Calculated properties

Compound  Space group  Case  Theory  Remark  Result
CrIr₂  -  slab cut parallel to the (001) plane, ~8 Å thick ({0001} of the parent hexagonal lattice), outermost Ir replaced by Co  PBEsol  doubtful  density of states within about 0.2 eV of the Fermi level 1.239 states/eV per atom; spin polarisation near the Fermi level 32.46 %; largest spin moment on one atom 2.633 μB
Ni₂SnAs  No. 59  Cd replacing Sn, 1-in-8 replacement  optB88-vdW  doubtful: it includes the strain energy of another functional's geometry  substitution energy 0.15 eV